{"formula": "Cr₉P₈O₃₂", "sg": "P-1, No. 2", "xc": "r2SCAN+U", "mean Bader basin volume (Cr) [Å³]": 9.5, "mean Bader basin volume (P) [Å³]": 2.8, "mean Bader basin volume (O) [Å³]": 14.8}
{"formula": "NdAsO₄", "sg": "I4₁/a, No. 88", "xc": "r2SCAN shifted to the HSE06 gap", "refractive index at long wavelengths": 1.87, "electronic permittivity": 3.50, "refractive index at 589 nm": 1.90, "birefringence at long wavelengths": 0.020, "birefringence at 589 nm": 0.021, "Abbe number": 54}